DFT results

formula & space group & theory & result \\
\hline
LaIrIn & C2/m & DFT (r2SCAN) & electronic density of states at the Fermi level N(E$_F$) 0.42 per eV per atom \\
YBiO$_2$Se & P2$_1$/m & DFT (r2SCAN) & principal EFG component V$_{zz}$ at the Y site 4.17 ×10²¹ V/m²; η of the EFG at Y 0.45; principal EFG component V$_{zz}$ at the Bi site -19.3 ×10²¹ V/m²; η of the EFG at Bi 0.45; absolute value of the nuclear quadrupole coupling constant of bismuth 197 MHz; highest zero-field quadrupole resonance frequency of the Bi nuclei 32.2 MHz \\
Ba$_2$ZnZrSe$_5$ & Cmc2$_1$ & r²SCAN+rVV10 & ratio of bulk to shear moduli (K/G) 1.87; longitudinal elastic wave velocity (v$_l$) 3.73 km s⁻¹; transverse elastic wave velocity v$_t$ 2.08 km s⁻¹; mean acoustic wave velocity 2.32 km s⁻¹; Debye temperature 228 K; lower limit of lattice thermal conductivity 0.48 W m⁻¹ K⁻¹ \\
MnIn$_2$Zr$_2$S$_6$ & C2/m & DFT (r2SCAN) & single-crystal elastic constant C44 14.2 GPa; single-crystal elastic constant C55 19.5 GPa; single-crystal elastic constant C66 24.1 GPa; single-crystal elastic constant C15 -6.6 GPa; single-crystal elastic constant C25 2.9 GPa; single-crystal elastic constant C35 0.2 GPa \\
CrSn$_4$Se$_8$ & R$\bar{3}$m & r²SCAN+rVV10 & DOS at the Fermi level (SOC included) 0.29 per eV per atom \\
Ba$_2$RhPtZn$_6$ & Fm$\bar{3}$m & DFT (r2SCAN) & Zn 3d electron count per atom (filled states) 10; zinc 3d band centre (filled states only, Fermi level at zero) -7.14 eV \\
Sc$_2$Ni$_2$Ga & Cmmm & DFT (r2SCAN) & interband contribution to ε$_2$ at 0.5 eV 59; interband contribution to ε$_2$ at 0.75 eV 43; interband contribution to ε$_2$ at 1 eV 28; interband contribution to ε$_2$ at 1.25 eV 24; interband contribution to ε$_2$ at 1.5 eV 27; interband contribution to ε$_2$ at 2 eV 16 \\
Ca$_2$PtAu & Amm2 & DFT (r2SCAN) & interband contribution to ε$_2$ at 3 eV 11; interband contribution to ε$_2$ at 5 eV 4.6 \\
C24H24N2O12 & P-1 & r²SCAN+rVV10 & atomic volume 8.4 Å3/atom \\
MgIr$_3$B$_2$ & P6/mmm & DFT (r2SCAN) & interband contribution to ε$_2$ at 0.5 eV 4.5; interband contribution to ε$_2$ at 0.75 eV 16; interband contribution to ε$_2$ at 1 eV 19; interband contribution to ε$_2$ at 1.25 eV 11; interband contribution to ε$_2$ at 1.5 eV 9.8; interband contribution to ε$_2$ at 2 eV 13 \\
LiY4ZnAl2 & R-3m & DFT (r2SCAN) & Y 4d electron count per atom (filled states) 2.2; yttrium 4d band centre (filled states only, Fermi level at zero) -1.51 eV; Zn 3d electron count per atom (filled states) 9.9; zinc 3d band centre (filled states only, Fermi level at zero) -7.26 eV; Al 3p electron count per atom (filled states) 2.7; aluminum 3p band centre (filled states only, Fermi level at zero) -1.54 eV \\
CrCoAs$_2$ & Pmn2$_1$ & DFT (r2SCAN) & single-crystal elastic constant C11 161 GPa; single-crystal elastic constant C12 76.6 GPa; single-crystal elastic constant C13 34.8 GPa; single-crystal elastic constant C22 205 GPa; single-crystal elastic constant C23 81.6 GPa; single-crystal elastic constant C33 152 GPa \\